Relaxed structures from a DFT study of interstitial B in Al2SbAs (P-4m2)

They can include metastable forms and reference structures, such as a clean host or a free molecule. Learned potentials proposed many of the starting structures, and made any amorphous part.

A periodic cell (Al48As24BSb24, charge +1), relaxed in r2SCAN+rVV10:
97
Lattice="0 8.3578 11.8363 8.3578 -12.5367 0 8.3578 12.5367 0" pbc="T T T"
Sb 4.168 -4.187 0.015
Sb 8.341 -4.246 0.045
Sb 12.534 -4.162 0.015
Sb 8.347 -0.01 0.04
Sb 12.541 0.013 0.032
Sb 8.37 4.208 0.025
Sb 12.549 4.177 0.037
Sb 8.354 8.435 0.041
Sb 8.532 -8.501 0.072
Sb 0.148 0.159 0.093
B 9.018 -10.43 1.268
Al 4.277 2.091 1.545
Al 8.386 -6.349 1.64
Al 4.192 -2.095 1.597
Al 8.351 -2.124 1.614
Al 12.52 -2.084 1.618
Al 8.248 2.102 1.601
Al 12.23 2.095 1.596
Al 4.194 6.278 1.597
Al 8.358 6.311 1.611
Al 12.517 6.273 1.62
Al 8.381 10.533 1.648
Al 15.628 2.117 2.211
As 2.14 2.1 2.765
As 6.259 -6.267 2.971
As 10.473 -6.259 2.981
As 6.263 -2.096 2.979
As 10.436 -2.094 2.983
As 6.242 2.088 3.011
As 10.246 2.094 3.019
As 6.268 6.271 2.976
As 10.436 6.273 2.99
As 6.256 10.446 2.978
As 10.471 10.44 2.979
As 13.778 2.088 3.547
Al 2.071 0.038 4.239
Al 6.264 -4.173 4.346
Al 6.238 -0.014 4.348
Al 2.077 4.148 4.253
Al 6.243 4.189 4.345
Al 6.271 8.348 4.343
Al 10.455 -4.177 4.352
Al 10.38 -0.017 4.351
Al 10.392 4.2 4.367
Al 10.455 8.357 4.355
Al 14.499 4.338 4.503
Al 6.137 12.38 4.506
Sb 8.357 -8.364 5.897
Sb 8.356 -4.179 5.933
Sb 4.122 0.023 5.91
Sb 4.137 4.132 5.917
Sb 4.187 8.349 5.945
Sb 8.359 8.362 5.938
Sb 8.359 12.564 5.888
Sb 8.31 -0.008 5.96
Sb 8.314 4.187 5.967
Sb 12.54 8.365 5.957
Sb 12.403 -0.051 6.052
Sb 12.425 4.279 6.065
Al 8.347 -6.267 7.519
Al 8.354 -2.101 7.537
Al 8.349 2.084 7.547
Al 12.541 2.113 7.545
Al 4.172 6.234 7.501
Al 8.345 6.281 7.546
Al 8.364 10.465 7.504
Al 12.517 10.471 7.518
Al 8.362 14.636 7.515
Al 4.198 2.069 7.558
Al 4.16 10.39 7.596
Al 12.514 6.356 7.653
As 6.26 -2.081 8.893
As 10.424 -2.114 8.92
As 10.447 2.117 8.891
As 2.083 6.234 8.866
As 6.25 6.237 8.889
As 6.288 10.454 8.894
As 10.437 10.463 8.894
As 10.442 14.627 8.893
As 6.285 14.66 8.885
As 6.287 2.032 8.956
As 10.4 6.297 8.956
As 14.656 6.33 8.962
Al 10.521 0.017 10.2
Al 2.131 8.313 10.218
Al 6.295 8.337 10.23
Al 6.308 12.563 10.232
Al 6.34 -0.073 10.336
Al 2.077 4.173 10.262
Al 6.266 4.153 10.267
Al 10.429 4.184 10.282
Al 14.635 4.206 10.269
Al 10.43 8.388 10.279
Al 14.693 8.443 10.334
Al 10.456 12.546 10.256
Sb 4.208 8.342 11.826
Sb 4.224 12.558 11.825

A periodic cell (Al24As12BSb12, atomic moments summing to 0.5 μB), relaxed in r2SCAN+rVV10:
49
Lattice="-4.1789 -8.3578 -5.9181 4.1789 -8.3578 5.9181 -8.3578 4.1789 5.9181" pbc="T T T"
As -6.293 -6.116 -2.961
As -2.158 -6.286 -2.9
Al -2.014 -12.589 -1.576
Al -2.041 -8.385 -1.571
Al -2.073 -4.17 -1.579
Al -6.277 -4.093 -1.583
Al -6.32 -8.034 -1.483
Sb -4.108 -12.588 0.015
Sb -4.174 -8.408 -0.035
Sb -8.368 -4.188 0.012
Sb -4.172 -4.169 0.015
Sb -0.011 -0.119 0.115
Al -4.127 -6.308 1.55
Al -4.547 -2.028 1.469
Al -0.024 -14.674 1.62
Al -4.201 -10.495 1.582
Al 0.024 -10.498 1.595
Al -8.268 -6.26 1.624
Al 0.079 -6.344 1.584
Al -8.494 -2.107 1.603
Al 0.215 -2.262 1.701
As -2.09 -10.456 2.916
As -2.044 -6.427 2.873
As -6.176 -6.311 2.942
As -2.645 -1.448 2.866
As -6.258 -10.497 2.98
As -10.265 -6.3 3.033
B -1.351 -2.85 2.976
As -6.448 -2.123 2.98
Al -1.926 -4.411 4.234
Al -6.238 -8.391 4.311
Al -2.124 -8.412 4.268
Al -6.221 -4.229 4.303
Al -6.282 -0.02 4.298
Al -6.307 -12.581 4.369
Al 2.122 -8.411 4.356
Sb -0.055 -8.308 5.843
Sb -4.069 -4.186 5.82
Sb -8.298 -8.421 5.939
Sb -4.17 -8.385 5.922
Sb -8.292 -4.245 5.916
Sb -8.327 -0.075 5.911
Sb -4.23 0.016 5.969
Al -4.173 -6.255 7.461
Al -0.02 -6.279 7.535
Al -4.128 -2.137 7.484
As -6.241 -6.287 8.87
As -2.113 -6.284 8.877
As -6.199 -2.148 8.89

A periodic cell (Al24As12BSb12, atomic moments summing to 0.5 μB), relaxed in r2SCAN+rVV10 with forces of up to 0.15 eV/Å left:
49
Lattice="-4.1789 -8.3578 -5.9181 4.1789 -8.3578 5.9181 -8.3578 4.1789 5.9181" pbc="T T T"
As -6.356 -6.224 -2.961
As -2.309 -5.973 -2.916
Al -1.913 -8.138 -1.813
Al -2.049 -12.419 -1.678
Al -6.253 -8.306 -1.574
Al -6.285 -4.164 -1.571
Al -2.21 -3.956 -1.554
Sb -4.15 -12.482 -0.066
Sb -4.056 -8.336 -0.109
Sb -8.513 -4.245 -0.079
Sb -0.06 -16.614 -0.027
Sb -8.38 -8.324 0.001
Sb -0.003 -8.302 -0.002
Sb -0.082 -4.119 -0.014
Sb -4.252 -4.131 0.086
Al -4.173 -10.397 1.535
Al -0.15 -2.006 1.524
Al -0.119 -14.51 1.561
Al -0.058 -10.38 1.597
Al -4.063 -6.308 1.559
Al 0.006 -6.215 1.584
Al -4.27 -2.032 1.646
Al -8.053 -6.36 1.725
Al -8.548 -2.42 1.905
B -9.079 -4.585 2.216
As -10.536 -6.105 2.811
As -6.257 -10.45 2.914
As 2.036 -10.307 2.942
As -2.134 -10.432 2.984
As -2.043 -6.275 2.986
As -6.323 -2.116 3.033
As -2.166 -2.04 2.981
As -6.023 -6.372 3.064
Al -6.395 -12.57 4.212
Al 2.036 -8.232 4.296
Al -6.259 -4.224 4.34
Al -2.095 -4.158 4.302
Al -6.333 0.026 4.333
Al -6.174 -8.456 4.399
Al -2.159 -8.357 4.381
Sb -8.358 -8.258 5.866
Sb -0.029 -8.335 5.92
Sb -4.158 -4.218 5.926
Sb -4.178 -8.599 6.076
Al -4.251 -6.355 7.462
Al -0.056 -6.221 7.47
Al -4.174 -2.093 7.48
As -2.163 -6.298 8.818
As -6.26 -1.986 8.835

A periodic cell (Al24As12BSb12, charge -1), relaxed in r2SCAN+rVV10 with forces of up to 0.25 eV/Å left:
49
Lattice="-4.1789 -8.3578 -5.9181 4.1789 -8.3578 5.9181 -8.3578 4.1789 5.9181" pbc="T T T"
As -6.205 -6.252 -3.022
Al -2.135 -8.411 -1.701
Al -6.28 -8.297 -1.635
Al -2.113 -12.538 -1.541
Al -1.905 -4.301 -1.512
Sb -0.108 -8.503 -0.083
Sb -8.273 -4.172 -0.081
Sb -4.155 -4.103 -0.124
Sb -4.191 -8.302 -0.045
Sb -12.445 -4.252 0.043
Sb 0.026 -12.502 0.07
Sb 0.058 -4.488 0.198
Al -8.386 -6.266 1.541
Al -4.271 -6.175 1.511
Al -0.017 -2.229 1.544
Al -8.295 -2.076 1.516
Al 0.082 -14.655 1.569
Al -4.396 -10.379 1.556
Al -4.21 -2.064 1.563
Al 0.525 -10.502 1.77
Al -0.246 -6.814 1.929
B -0.796 -9.016 2.277
As -2.307 -10.374 2.825
As -10.475 -6.333 2.914
As -6.316 -6.281 2.927
As -10.368 -2.119 2.913
As -2.112 -1.996 2.913
As -6.41 -10.438 2.99
As -2.311 -6.002 2.983
As -6.268 -2.125 2.978
As 1.996 -6.346 3.062
Al -1.919 -8.204 4.032
Al -2.032 -12.475 4.15
Al -6.232 -12.557 4.3
Al -6.274 -4.238 4.335
Al -2.187 -3.994 4.336
Al 2.182 -8.439 4.379
Al -6.247 -8.349 4.358
Al -6.309 -0.042 4.381
Sb -4.017 -8.363 5.795
Sb 0.015 -8.35 5.871
Sb -0.075 -4.135 5.912
Sb -4.173 -0.03 5.917
Sb -4.225 -4.159 5.984
Al -3.943 -6.33 7.456
Al 0.074 -6.268 7.468
Al -4.327 -2.082 7.574
As -1.947 -6.313 8.897
As -5.827 -6.388 9.011

A periodic cell (Al24As12BSb12, charge -1), relaxed in r2SCAN+rVV10 with forces of up to 0.18 eV/Å left:
49
Lattice="-4.1789 -8.3578 -5.9181 4.1789 -8.3578 5.9181 -8.3578 4.1789 5.9181" pbc="T T T"
As -6.277 -6.275 -2.933
As -2.093 -6.339 -2.926
Al -2.069 -8.453 -1.585
Al -6.218 -8.356 -1.567
Al -6.273 -4.161 -1.603
Al -2.1 -4.237 -1.582
Sb -3.894 -12.547 -0.104
Sb -8.427 -4.07 -0.104
Sb -4.147 -8.354 0.047
Sb -0.008 -8.378 0.026
Sb -4.192 -4.17 0.021
Sb -0.017 -4.218 0.042
Sb -0.054 -0.018 0.011
Sb 0.029 -12.55 0.078
Sb -8.207 -8.332 0.177
Al -4.144 -10.527 1.539
Al -8.368 -6.092 1.541
Al -0.002 -14.649 1.622
Al -0.014 -10.455 1.627
Al -0.267 -6.313 1.616
Al -4.257 -6.234 1.632
Al 0.002 -2.119 1.617
Al -8.404 -2.02 1.551
Al -4.201 -2.111 1.674
B -7.77 -9.078 2.419
As -6.225 -10.477 2.907
As -10.408 -6.335 2.923
As -6.33 -6.046 2.947
As 2.079 -10.515 2.983
As -2.081 -10.43 2.979
As -2.081 -2.092 3.006
As -6.303 -2.044 2.996
As 1.661 -6.462 3.101
As -2.242 -6.237 3.064
Al -9.547 -8.605 3.68
Al -6.524 -8.245 4.063
Al -6.385 -12.56 4.246
Al 1.957 -8.507 4.431
Al -2.168 -8.367 4.38
Al -6.25 -4.077 4.38
Al -1.958 -4.141 4.45
Al -6.206 -0.046 4.454
Sb -4.363 -8.328 5.813
Sb -0.104 -8.388 6.029
Sb -4.134 -4.174 5.968
Al -4.182 -6.327 7.517
Al -0.01 -6.189 7.494
Al -4.696 -2.331 7.685
As -2.079 -6.342 8.928

A periodic cell (Al24As12BSb12, charge +1), relaxed in r2SCAN+rVV10 with forces of up to 0.12 eV/Å left:
49
Lattice="-4.1789 -8.3578 -5.9181 4.1789 -8.3578 5.9181 -8.3578 4.1789 5.9181" pbc="T T T"
As -6.289 -6.191 -2.999
As -2.108 -10.147 -2.819
As -2.085 -6.36 -2.849
Al -2.151 -12.605 -1.758
B -2.106 -8.181 -1.667
Al -6.284 -4.098 -1.66
Al -6.282 -8.276 -1.641
Al -2.053 -4.178 -1.585
Sb -0.19 -8.255 -0.23
Sb -4.017 -8.227 -0.229
Al -2.108 -10.379 -0.131
Sb -4.192 -4.077 -0.057
Sb -0.039 -12.491 -0.023
Sb -8.353 -8.267 0.025
Sb -8.369 -4.103 -0.046
Al -4.165 -6.187 1.501
Al -0.09 -6.242 1.52
Al -4.224 -1.992 1.54
Al 0.013 -14.592 1.631
Al -4.307 -10.301 1.552
Al 0.08 -10.324 1.573
Al -8.388 -6.151 1.609
Al -8.4 -2.06 1.603
Al -0.015 -1.967 1.644
As -6.368 -10.371 2.939
As -2.115 -10.356 2.865
As -6.256 -6.225 2.877
As -2.135 -6.211 2.919
As -6.289 -2.01 2.925
As -2.15 -2 2.923
Al -6.307 -4.127 4.219
Al -2.178 -4.099 4.243
Al -6.286 -12.478 4.288
Al 2.09 -8.371 4.301
Al -6.306 -8.277 4.278
Al -2.141 -8.296 4.287
Al -6.249 0.072 4.304
Sb -8.357 -12.461 5.907
Sb -4.238 -8.335 5.904
Sb -0.027 -8.277 5.855
Sb -4.25 -4.136 5.867
Sb -0.07 -4.09 5.857
Sb -8.314 0.1 5.961
Al -4.15 -6.222 7.463
Al -0.004 -6.2 7.467
Al -4.239 -2.054 7.454
As -2.078 -6.204 8.84
As -6.34 -2.189 8.767
As -6.205 -6.265 8.855

A periodic cell (Al48As24BSb24, charge +1), relaxed in r2SCAN+rVV10:
97
Lattice="0 8.3578 11.8363 8.3578 -12.5367 0 8.3578 12.5367 0" pbc="T T T"
Sb 8.373 -8.375 0.024
Sb 4.172 -4.185 0.009
Sb 8.349 -4.161 0.001
Sb 4.195 -0.018 0.002
Sb 12.547 0.005 0.001
Sb 8.375 0.064 0.024
Sb 12.533 4.179 0.017
Sb 8.381 12.456 0.029
Sb 8.219 4.322 0.081
Sb 8.206 8.19 0.068
B 7.691 6.256 1.258
Al 4.076 6.261 1.527
Al 8.382 -10.49 1.6
Al 8.466 -6.263 1.589
Al 4.209 -2.095 1.607
Al 8.371 -2.061 1.597
Al 12.533 -2.091 1.581
Al 4.18 2.076 1.585
Al 12.573 2.083 1.606
Al 8.35 2.162 1.635
Al 12.859 6.269 1.569
Al 8.341 10.353 1.631
Al 9.416 6.276 2.235
As 6.209 6.26 2.746
As 6.467 -6.27 3.012
As 10.471 -6.273 2.994
As 6.289 -2.091 2.973
As 10.459 -2.092 2.958
As 2.108 2.078 2.966
As 6.257 2.071 2.966
As 10.475 2.087 2.958
As 14.654 2.079 2.968
As 6.25 10.446 2.964
As 10.468 10.438 2.958
As 11.305 6.27 3.51
Al 6.293 4.205 4.228
Al 6.281 8.314 4.236
Al 10.477 -4.174 4.331
Al 2.102 -0.003 4.333
Al 6.27 -0.011 4.345
Al 10.457 -0.013 4.326
Al 14.625 -0.008 4.336
Al 2.126 4.162 4.334
Al 14.7 4.154 4.345
Al 6.333 -4.161 4.357
Al 10.591 4.028 4.487
Al 10.588 8.505 4.492
Sb 4.183 -0.008 5.944
Sb 8.37 -0.009 5.92
Sb 12.538 -0.025 5.931
Sb 0.057 4.162 5.947
Sb 4.239 4.2 5.894
Sb 8.37 4.201 5.867
Sb 4.221 8.292 5.899
Sb 8.368 8.329 5.872
Sb 8.364 12.524 5.915
Sb 8.413 -4.184 5.952
Sb 12.674 4.128 6.041
Sb 12.661 8.444 6.057
Al 8.383 -6.283 7.536
Al 8.374 -2.09 7.53
Al 4.211 2.107 7.502
Al 8.363 2.099 7.485
Al 8.368 6.266 7.505
Al 12.552 6.284 7.549
Al 4.192 10.394 7.488
Al 8.37 10.432 7.5
Al 8.367 14.603 7.521
Al 12.565 2.025 7.578
Al 4.176 6.239 7.552
Al 12.565 10.52 7.642
As 6.317 -2.068 8.942
As 10.466 -2.13 8.87
As 6.289 2.094 8.876
As 10.435 2.083 8.874
As 2.081 6.208 8.945
As 6.288 6.269 8.883
As 10.442 6.293 8.874
As 14.648 6.282 8.888
As 6.278 10.407 8.852
As 10.416 10.497 8.944
As 6.296 14.585 8.905
As 10.463 14.623 8.869
Al 10.421 -0.032 10.214
Al 6.266 4.181 10.234
Al 10.414 4.193 10.214
Al 14.57 4.179 10.196
Al 6.229 12.48 10.211
Al 6.288 0.022 10.269
Al 2.1 8.328 10.257
Al 6.288 8.351 10.254
Al 10.451 8.377 10.255
Al 14.65 8.356 10.272
Al 10.384 12.614 10.316
Al 10.383 16.63 10.315
Sb 12.498 4.19 11.803
Sb 4.146 12.508 11.804

A periodic cell (Al48As24BSb24, charge -1), relaxed in r2SCAN+rVV10:
97
Lattice="0 8.3578 11.8363 8.3578 -12.5367 0 8.3578 12.5367 0" pbc="T T T"
Sb 8.345 0.041 0.091
Sb 4.173 4.054 0.117
Al 8.263 -10.437 1.577
Al 8.356 -6.281 1.59
Al 4.166 -2.126 1.575
Al 8.35 -2.112 1.609
Al 12.532 -2.106 1.589
Al 12.601 2.079 1.587
Al 8.713 2.208 1.582
Al 4.19 6.234 1.599
Al 12.532 6.242 1.583
Al 8.37 6.28 1.572
Al 8.37 10.461 1.584
Al 3.923 1.933 1.773
As 6.616 2.931 2.441
As 6.262 -6.337 2.949
As 6.248 -2.285 2.93
As 6.287 6.476 2.942
As 6.272 10.519 2.938
As 10.441 -6.273 2.96
As 10.449 -2.112 2.964
B 5.513 1.385 2.991
As 1.847 2.074 3.033
As 10.64 2.077 3.04
As 14.612 2.089 2.976
As 10.45 6.266 2.96
As 10.444 10.444 2.967
Al 6.141 -0.177 4.195
Al 6.262 -4.29 4.332
Al 10.45 -4.195 4.334
Al 10.452 -0.034 4.348
Al 14.605 0.02 4.34
Al 2.054 4.178 4.33
Al 10.468 4.192 4.348
Al 14.622 4.155 4.339
Al 6.357 4.428 4.289
Al 10.442 8.355 4.332
Al 6.279 8.488 4.335
Al 10.411 12.522 4.366
Sb 8.271 0.006 5.811
Sb 4.226 4.18 5.824
Sb 8.354 -4.183 5.924
Sb 4.156 -0.057 5.943
Sb 8.378 4.206 5.946
Sb 12.532 8.338 5.928
Sb 4.189 8.363 5.927
Sb 8.359 8.369 5.94
Sb 8.342 16.713 5.948
Sb 12.53 -0.023 5.954
Sb 12.546 4.178 5.955
Sb 8.32 12.506 5.955
Al 4.227 2.097 7.433
Al 8.346 -6.267 7.524
Al 8.35 -2.048 7.472
Al 8.347 2.061 7.466
Al 12.537 2.076 7.539
Al 4.199 6.243 7.486
Al 8.371 6.281 7.547
Al 12.529 6.268 7.542
Al 12.512 10.418 7.544
Al 8.34 14.609 7.529
Al 4.175 10.431 7.554
Al 8.345 10.435 7.562
As 2.097 6.26 8.843
As 10.496 14.668 8.786
As 6.271 -2.093 8.868
As 10.424 -2.075 8.875
As 6.275 2.095 8.851
As 10.427 2.066 8.863
As 6.271 6.282 8.899
As 10.447 6.278 8.915
As 14.621 6.263 8.894
As 6.259 10.433 8.923
As 10.437 10.427 8.911
As 6.257 14.589 8.922
Al 10.513 12.596 10.146
Al 6.28 0.008 10.217
Al 2.096 4.176 10.203
Al 6.266 4.175 10.232
Al 10.44 4.157 10.225
Al 2.085 8.348 10.204
Al 14.63 8.355 10.237
Al 10.494 0 10.274
Al 14.62 4.164 10.251
Al 6.26 8.369 10.303
Al 10.413 8.351 10.298
Al 6.258 12.497 10.33
Sb 8.472 12.593 11.741
Sb 8.361 -4.17 11.821
Sb 8.36 0.004 11.814
Sb 4.166 4.145 11.815
Sb 12.522 4.149 11.834
Sb 8.358 4.17 11.825
Sb 4.135 8.333 11.832
Sb 12.542 8.346 11.835
Sb 12.552 12.518 11.811
Sb 8.375 16.731 11.815

A periodic cell (Al48As24BSb24, atomic moments summing to 0.5 μB), relaxed in r2SCAN+rVV10:
97
Lattice="0 8.3578 11.8363 8.3578 -12.5367 0 8.3578 12.5367 0" pbc="T T T"
Sb 8.338 -0.002 0.052
Sb 4.202 4.077 0.102
Al 8.712 2.171 1.479
Al 8.3 -10.445 1.573
Al 8.359 -6.279 1.586
Al 4.172 -2.136 1.566
Al 8.368 -2.125 1.611
Al 12.546 -2.105 1.577
Al 12.617 2.083 1.578
Al 12.545 6.246 1.58
Al 4.173 6.254 1.588
Al 8.39 6.305 1.578
Al 8.375 10.466 1.583
Al 3.985 1.926 1.687
As 6.271 -6.337 2.947
As 6.258 -2.3 2.914
As 6.798 2.736 2.865
As 6.285 6.479 2.912
As 6.277 10.514 2.936
As 10.444 -6.269 2.956
As 10.465 -2.107 2.953
B 5.523 1.305 2.988
As 1.929 2.078 3.004
As 10.611 2.091 2.997
As 14.635 2.089 2.971
As 10.464 6.276 2.958
As 10.455 10.446 2.957
Al 6.123 -0.252 4.244
Al 6.274 -4.298 4.337
Al 10.451 -4.187 4.326
Al 2.056 -0.015 4.347
Al 10.436 -0.023 4.322
Al 14.612 0.02 4.33
Al 2.067 4.183 4.317
Al 10.482 4.199 4.33
Al 14.632 4.153 4.335
Al 10.456 8.364 4.329
Al 6.277 8.485 4.332
Al 6.344 4.556 4.403
Sb 8.27 0.007 5.813
Sb 8.366 -4.186 5.924
Sb 12.521 -0.015 5.921
Sb 4.2 4.185 5.863
Sb 12.554 4.177 5.942
Sb 12.543 8.341 5.926
Sb 4.185 8.369 5.917
Sb 8.365 8.369 5.925
Sb 8.329 12.515 5.939
Sb 8.357 16.71 5.933
Sb 4.134 -0.051 5.956
Sb 8.419 4.215 5.961
Al 8.36 -6.274 7.512
Al 8.355 -2.052 7.469
Al 4.223 2.093 7.463
Al 8.353 2.057 7.475
Al 12.545 2.073 7.519
Al 4.195 6.264 7.494
Al 12.539 6.267 7.532
Al 4.175 10.443 7.527
Al 8.356 10.44 7.54
Al 8.351 14.612 7.517
Al 8.386 6.298 7.55
Al 12.523 10.411 7.551
As 2.099 6.258 8.844
As 10.483 14.649 8.809
As 6.281 -2.095 8.867
As 10.435 -2.072 8.864
As 6.282 2.09 8.853
As 10.448 2.057 8.862
As 6.278 6.275 8.883
As 10.461 6.274 8.908
As 14.634 6.26 8.877
As 6.263 10.441 8.894
As 10.437 10.428 8.905
As 6.265 14.6 8.902
Al 6.29 0.002 10.217
Al 2.099 4.174 10.205
Al 6.279 4.174 10.226
Al 10.443 4.154 10.219
Al 14.627 4.169 10.241
Al 2.075 8.35 10.188
Al 14.634 8.35 10.228
Al 10.509 12.575 10.172
Al 10.496 -0.012 10.273
Al 10.431 8.348 10.281
Al 6.262 8.366 10.255
Al 6.257 12.508 10.282
Sb 8.366 -4.173 11.813
Sb 8.372 -0.001 11.819
Sb 4.178 4.141 11.803
Sb 8.366 4.169 11.824
Sb 12.528 4.154 11.818
Sb 4.145 8.305 11.795
Sb 12.548 8.349 11.83
Sb 12.564 12.525 11.811
Sb 8.434 12.611 11.756
Sb 8.376 16.74 11.811

A periodic cell (Al48As24BSb24, charge +2, atomic moments summing to 0.4 μB), relaxed in r2SCAN+rVV10:
97
Lattice="0 8.3578 11.8363 8.3578 -12.5367 0 8.3578 12.5367 0" pbc="T T T"
Sb 8.373 -8.412 0.028
Sb 4.174 -0.015 0.009
Sb 4.155 4.128 0.033
Sb 8.358 12.527 0.006
Al 8.342 -10.495 1.649
Al 8.348 -6.296 1.586
Al 4.219 -2.122 1.589
Al 8.373 -2.115 1.566
Al 12.518 -2.114 1.566
Al 4.193 2.041 1.649
Al 8.373 2.064 1.581
Al 12.516 2.067 1.579
Al 4.178 6.245 1.589
Al 8.319 6.222 1.557
Al 12.566 6.226 1.558
Al 8.312 10.418 1.583
As 10.441 -6.295 2.943
As 6.287 -2.099 2.945
As 10.445 -2.13 2.947
As 14.595 2.106 2.949
As 10.442 6.041 2.851
As 10.442 10.226 2.907
As 6.246 10.439 2.945
As 6.264 -6.277 2.957
As 10.445 2.011 2.95
As 6.295 2.105 2.953
As 6.263 6.26 2.958
As 2.088 2.005 3.102
Al 10.446 8.063 4.164
Al 6.277 -4.182 4.303
Al 10.443 -4.212 4.31
Al 10.446 -0.057 4.317
Al 6.264 0.006 4.252
Al 14.624 0.009 4.25
Al 10.445 4.061 4.327
Al 6.279 4.184 4.329
Al 14.609 4.184 4.328
Al 6.247 8.357 4.302
Al 2.084 4.213 4.371
B 2.089 0.657 4.634
Al 10.437 10.666 5.33
Sb 4.034 0.149 5.761
Sb 8.497 12.688 5.758
Sb 8.353 -4.194 5.907
Sb 8.322 -0.005 5.905
Sb 12.57 -0.009 5.907
Sb 4.192 4.185 5.928
Sb 8.363 4.193 5.919
Sb 12.528 4.192 5.921
Sb 16.693 4.188 5.931
Sb 4.173 8.343 5.909
Sb 8.387 8.365 5.861
Sb 12.499 8.362 5.867
Al 8.347 -6.258 7.528
Al 8.359 -2.1 7.494
Al 8.361 2.09 7.502
Al 12.528 2.087 7.502
Al 4.178 6.277 7.528
Al 8.368 6.279 7.526
Al 12.518 6.277 7.527
Al 4.164 10.436 7.497
Al 8.404 10.495 7.475
Al 12.476 10.494 7.474
Al 4.165 2.153 7.585
Al 8.366 14.691 7.586
As 6.249 -2.088 8.82
As 6.276 10.45 8.82
As 10.44 -2.096 8.868
As 6.28 2.046 8.879
As 10.444 2.064 8.873
As 2.083 6.273 8.879
As 6.27 6.272 8.873
As 10.442 6.267 8.884
As 14.613 6.268 8.875
As 10.44 10.466 8.882
As 6.25 14.583 8.88
As 10.444 14.631 8.916
Al 6.285 -0.047 10.244
Al 10.444 -0.021 10.246
Al 6.267 4.166 10.22
Al 10.442 4.156 10.229
Al 14.62 4.164 10.224
Al 10.443 8.347 10.241
Al 2.087 8.362 10.243
Al 6.27 8.364 10.228
Al 14.617 8.361 10.228
Al 6.24 12.49 10.247
Al 2.088 4.206 10.259
Al 10.442 12.543 10.266
Sb 8.352 4.144 11.818
Sb 12.534 4.146 11.817
Sb 4.186 4.156 11.826
Sb 8.352 8.342 11.822
Sb 12.536 8.344 11.822
Sb 8.336 12.495 11.813
Sb 12.55 12.5 11.814
Sb 8.349 16.691 11.827

A periodic cell (Al24As12BSb12, charge +1), relaxed in r2SCAN+rVV10 with forces of up to 0.13 eV/Å left:
49
Lattice="-4.1789 -8.3578 -5.9181 4.1789 -8.3578 5.9181 -8.3578 4.1789 5.9181" pbc="T T T"
As -6.228 -6.246 -2.957
As -2.089 -10.424 -2.925
Al -2.092 -12.516 -1.556
Al -6.257 -8.328 -1.613
Al -2.097 -8.327 -1.58
Al -6.21 -4.151 -1.621
Al -2.078 -4.148 -1.633
Sb -0.009 -16.678 0.012
Sb -4.187 -12.534 0.036
Sb -4.193 -8.36 0.015
Sb -0.002 -8.307 0.003
Sb -8.308 -4.191 -0.035
Sb -4.135 -4.191 -0.004
Al 0.032 -14.571 1.594
Al -4.193 -10.44 1.613
Al -0.024 -10.395 1.593
Al -4.169 -6.269 1.602
Al -8.403 -6.247 1.585
Al 0.029 -6.23 1.608
Al -8.375 -2.094 1.564
Al -4.141 -2.103 1.577
Al 0.012 -2.025 1.63
As -6.273 -6.299 2.936
As -6.263 -2.227 2.891
As -6.282 -10.447 2.968
As -2.095 -10.416 2.966
As 2.057 -10.409 2.972
As -2.07 -6.238 2.959
As 2.088 -6.237 2.992
As -10.425 -2.075 2.955
As -2.091 -2.079 2.983
Al -6.283 -0.192 4.222
Al -6.268 -8.359 4.316
Al -2.075 -8.327 4.325
Al 2.073 -8.33 4.337
Al -6.266 -4.255 4.335
Al -2.083 -4.168 4.34
Al -6.268 -12.554 4.362
B -6.255 1.88 5.527
Sb -8.346 -8.308 5.929
Sb -4.168 -8.341 5.922
Sb -0.004 -8.345 5.949
Sb -4.166 -4.174 5.943
Sb -4.214 0.017 5.883
Sb -8.331 0.079 5.906
Al -4.231 -6.267 7.535
Al 0.037 -6.265 7.547
Al -4.204 -2.082 7.539
As -2.1 -6.322 8.926

A periodic cell (Al24As12BSb12, charge +1), relaxed in r2SCAN+rVV10 with forces of up to 0.21 eV/Å left:
49
Lattice="-4.1789 -8.3578 -5.9181 4.1789 -8.3578 5.9181 -8.3578 4.1789 5.9181" pbc="T T T"
Sb -4.187 -8.358 -5.892
As -2.123 -10.456 -2.946
As -6.298 -6.241 -2.932
Al -2.101 -12.546 -1.59
Al -2.092 -8.371 -1.608
Al -2.094 -4.206 -1.629
Al -6.324 -8.321 -1.541
B -6.322 -6.047 -0.227
Sb -0.018 -12.534 0.012
Sb -4.19 -8.37 -0.02
Sb -0.013 -8.345 -0.007
Sb -8.342 -4.204 -0.029
Sb -4.216 -4.211 -0.021
Sb -0.052 -4.174 0.024
Al 0.013 -14.62 1.606
Al -4.215 -10.453 1.585
Al 0.009 -10.428 1.569
Al -8.383 -6.284 1.622
Al -4.209 -6.303 1.596
Al -0.011 -6.27 1.601
Al -8.341 -2.082 1.584
Al -4.21 -2.094 1.617
Al -0.043 -2.086 1.621
As -2.096 -10.339 2.903
As -10.431 -2.116 2.944
As -6.28 -10.457 2.967
As 2.06 -10.452 2.975
As -6.282 -6.264 2.97
As 2.078 -6.272 2.968
As -2.103 -6.24 2.951
As -6.29 -2.086 2.966
As -2.128 -2.074 2.987
Al -2.096 -12.4 4.214
Al -6.301 -12.557 4.307
Al -6.288 -8.372 4.326
Al 2.089 -8.356 4.329
Al -2.087 -8.297 4.331
Al -6.279 -4.167 4.327
Al -2.105 -4.167 4.325
Al -6.339 0.006 4.318
Sb -4.19 -8.356 5.907
Sb 0.005 -8.368 5.937
Sb -4.194 -4.183 5.923
Sb -0.006 -4.19 5.928
Sb -4.259 0.006 5.94
Al -4.227 -6.272 7.509
Al -0.06 -6.274 7.526
Al -4.195 -2.109 7.53
As -2.141 -6.28 8.879
